Simulation summary

r2SCAN+rVV10 run on Ge(100)-(2×1), SH + H on every dimer, non-alternating (all SH on the same side of the dimer row), reaction S-H* + Ti(NMe2)4 → S-Ti(NMe2)3* + HNMe2 (first ligand exchange), 1.28 nm² cell finished: Ti-S bond length of the newly formed bond in the product = 2.40 Å